DFT results

| formula | symmetry | system | theory | result |
|---|---|---|---|---|
| ordered In0.5Ga0.5Se0.5Te0.5 | R3m, no. 160 | +3% biaxial strain in the (0001) plane | PET-OMAD-S+D3(BJ) (machine-learned potential) | strain energy per atom 12.89 meV per atom; average of the two in-plane principal stresses (tension taken as positive) 2.336 GPa |
| stannite Cu2ZnGeTe4 | - | -1.5% uniaxial strain along [001] | r²SCAN | frequency of the lowest Γ-point optical mode (negative values denote imaginary frequencies) 54.76 cm-1 |